Simulation summary

tetragonal Ta8Cr (I4/mmm) was studied in r2SCAN, where its density equals 15.95 g/cm³, its mean distance to the nearest neighbour equals 2.778 Å, its lattice constant a equals 9.801 Å, its lattice constant c equals 3.250 Å and its mean distance from the Ta site to its 14 nearest neighbours equals 3.019 Å.

Within PBE0, tetragonal neodymium niobate (I41/a) is found to have a calculated band gap of 6.1 eV.

rhombohedral CoHfF6 (R-3) was studied in OFR2 (remark: doubtful: the cell isn't fully relaxed), where its magnetic moment equals 0.4 μB per atom.

Within PBEsol+U, trigonal GeMn2F6 (P-31m) is found to have a largest spin moment on one atom of 4.673 μB.